First-principles data

Crystal	Space group	Case	Method	Remark	Result
polar orthorhombic hafnium oxide	No. 29	N replacing O, 3-fold Hf-coordinated O site, mean distance 2.10 Å, total magnetic moment 1 μB for q = 0 and 0 μB for q = -1, metastable configuration for q = -1	DD-r2SCAN	such values missed their lab check	E(q = 0, Req of q = -1) − E(q = 0, Req of q = 0) 1.26 eV; Huang–Rhys factor on the q = 0 potential energy surface, starting from the q = -1 structure 36; effective vibrational energy ħΩ of the charge 0 state along the 0/-1 configuration coordinate 29 meV; E(q = -1, Req of q = 0) − E(q = -1, Req of q = -1) 1.26 eV; Huang–Rhys factor on the q = -1 potential energy surface, starting from the q = 0 structure 35; effective vibrational energy ħΩ of the charge -1 state along the 0/-1 configuration coordinate 31 meV
corundum (alumina)	-	Cu replacing Al, μ_tot(q = -1) = 1 μB, μ_tot(q = -2) = 0 μB	HISS	such values missed their lab check	E(q = -1, Req of q = -2) − E(q = -1, Req of q = -1) 1.66 eV; Huang–Rhys factor on the q = -1 potential energy surface, starting from the q = -2 structure 42; effective vibrational energy ħΩ of the charge -1 state along the -1/-2 configuration coordinate 33 meV; E(q = -2, Req of q = -1) − E(q = -2, Req of q = -2) 1.62 eV; Huang–Rhys factor on the q = -2 potential energy surface, starting from the q = -1 structure 51; effective vibrational energy ħΩ of the charge -2 state along the -1/-2 configuration coordinate 26 meV